Calculated properties

crystal & space group & case & functional & remark & result \\
\hline
BaAg3In4 & P4/mmm & Al substituting for In, 25% Al & OFR2 & - & density of electronic states g(E) within roughly 0.4 eV on either side of the Fermi level 0.434 states/eV per atom \\
A15 Nb$_{3}$Ge & - & - & vdW-DF2 & - & density of electronic states g(E) within roughly 0.4 eV on either side of the Fermi level 1.205 states/eV per atom \\
Ru4Ir & R-3m & Pt substituting for Ir, 1 in 7 & GGA-PBEsol & - & density of electronic states g(E) within roughly 0.4 eV on either side of the Fermi level 0.991 states/eV per atom \\
Hf4BN3 & Pm-3m & - & LDA & - & density of electronic states g(E) within roughly 0.4 eV on either side of the Fermi level 0.277 states/eV per atom \\
Mg$_{14}$InBi & P$\bar{6}$m2, #187 & - & HSE06 & - & density of electronic states g(E) within roughly 0.4 eV on either side of the Fermi level 0.364 states/eV per atom \\
Sc$_{3}$Rh$_{2}$In$_{4}$ & P$\bar{6}$, #174 & Ga substituting for In (12-fold site), site fraction 1/12 & r2SCAN+SOC & - & density of electronic states g(E) within roughly 0.4 eV on either side of the Fermi level 0.506 states/eV per atom \\
CaCu$_{2}$Al$_{2}$ & I4/mmm, #139 & Ge substituting for Al, site fraction 1/10 & r²SCAN & - & density of electronic states g(E) within roughly 0.4 eV on either side of the Fermi level 0.436 states/eV per atom \\
PtNi3Ge2 & P4mm & Ga substituting for Ge (next to 5 Ni and 4 Pt), 25% Ga & MS-PBEl & - & density of electronic states g(E) within roughly 0.4 eV on either side of the Fermi level 0.345 states/eV per atom \\
Pd$_{9}$Sn$_{2}$Bi & P4/mmm, #123 & neutral Sn vacancy, 24-atom supercell & SCAN+rVV10 & - & density of electronic states g(E) within roughly 0.4 eV on either side of the Fermi level 0.594 states/eV per atom \\
MoSi2-type Ti2Pd & I4/mmm & W substituting for Pd, 11.1% W & r2SCAN+SOC & - & density of electronic states g(E) within roughly 0.4 eV on either side of the Fermi level 0.751 states/eV per atom \\
Mo5RuIrAl & Pmm2 & - & r²SCAN & - & density of electronic states g(E) within roughly 0.4 eV on either side of the Fermi level 0.583 states/eV per atom \\
ordered Sr$_{0.5}$Ca$_{0.5}$RhGe & P4mm, #99 & Cd substituting for Ca, site fraction 1/4 & GGA-PBEsol & - & density of electronic states g(E) within roughly 0.4 eV on either side of the Fermi level 0.518 states/eV per atom \\
Cu$_{2}$PdSiTe$_{4}$ & I$\bar{4}$2m, #121 & - & GGA-PBEsol & - & density of electronic states g(E) within roughly 0.4 eV on either side of the Fermi level 0.524 states/eV per atom \\
ScCuIn & P6$_{3}$/mmc, #194 & - & r²SCAN & - & density of electronic states g(E) within roughly 0.4 eV on either side of the Fermi level 0.650 states/eV per atom \\
Pd5SnP & P4/mmm & - & LDA & - & density of electronic states g(E) within roughly 0.4 eV on either side of the Fermi level 0.415 states/eV per atom \\
CuIrCl$_{6}$ & C2/m, #12 & - & rVV10 & - & density of electronic states g(E) within roughly 0.4 eV on either side of the Fermi level 0.658 states/eV per atom; spin polarization near E$_{F}$ -27.28 %; largest atomic spin magnetic moment 0.473 μ_B \\
CaPd$_{4}$Al$_{6}$ & P$\bar{6}$m2, #187 & neutral Al self-interstitial, 33-atom supercell & GGA-PBEsol & - & density of electronic states g(E) within roughly 0.4 eV on either side of the Fermi level 0.328 states/eV per atom \\
La5Cu4P4O4Cl2 & I4/mmm & neutral Cl-on-Cu antisite, 38-atom cell & HSE06 & doubtful: the cell, or its vacuum, may be too small for this result & density of electronic states g(E) within roughly 0.4 eV on either side of the Fermi level 0.129 states/eV per atom \\
Hf$_{2}$NbPd$_{9}$ & P4/mmm, #123 & neutral antisite Nb on the Pd sublattice (site 2 of 4), 24-atom supercell & GGA-PBEsol & - & density of electronic states g(E) within roughly 0.4 eV on either side of the Fermi level 0.629 states/eV per atom \\
Hf2Pt9Ga & P4/mmm & neutral Pt vacancy (site 1 of 4), 24-atom cell & HISS & - & density of electronic states g(E) within roughly 0.4 eV on either side of the Fermi level 0.269 states/eV per atom \\
LaNi2Al3 & P6/mmm & neutral La vacancy, 36-atom cell & r²SCAN & - & density of electronic states g(E) within roughly 0.4 eV on either side of the Fermi level 0.647 states/eV per atom \\
Ga4PBi2Sb & P-42m & - & r²SCAN & - & density of electronic states g(E) within roughly 0.4 eV on either side of the Fermi level 0.062 states/eV per atom; VRH shear modulus G 32.10 GPa; modulus of elasticity (Hill average) 80.12 GPa; mixing enthalpy with respect to P$\bar{4}$3m Ga$_{4}$PBi$_{3}$ and P$\bar{4}$3m Ga$_{4}$PSb$_{3}$ 4.576 meV per atom; isotropic Poisson ratio (VRH) 0.248; v$_{L}$ (polycrystal) 3.893 km/s \\
AlB2-type NbB$_{2}$ & - & Rh substituting for Nb, site fraction 1/8 & r²SCAN & - & density of electronic states g(E) within roughly 0.4 eV on either side of the Fermi level 0.313 states/eV per atom \\
TaNb$_{2}$Mo$_{3}$Co$_{15}$Pt$_{3}$ & P1, #1 & - & r²SCAN & - & density of electronic states g(E) within roughly 0.4 eV on either side of the Fermi level 0.644 states/eV per atom; spin polarization near E$_{F}$ -10.92 %; largest atomic spin magnetic moment 1.187 μ_B \\